Calculated properties

Task: estimate the r²SCAN+rVV10 result for C in Immm, #71.
Answer: ΔE_vac across an isolated layer 0.00 eV